First-principles data

4H-SiC (P63mc, No. 186), S(Si), lowest-energy configuration for each charge state by HSE06 (remark: it may have changed its form; not checked against measurements) -> ΔE_form (-2% biaxial strain, (001) plane, q = 0) 232 meV
ZnO, Sb(Zn), lowest-energy configuration for each charge state by HSE06 (remark: it may have changed its form; not checked against measurements) -> ΔE_form (-2% biaxial strain, (001) plane, q = +1, EF at VBM) 145 meV, ΔE_form (+2% biaxial strain, (001) plane, q = +1, EF at VBM) -307 meV
monoclinic ZrO2 (P21/c, No. 14), Si(Zr), lowest-energy configuration for each charge state by HSE06 (remark: the supercell may bias an open shell's anisotropy; it may have changed its form; not checked against measurements) -> ΔE_form (-2% biaxial strain, (001) plane, q = +1, EF at VBM) -527 meV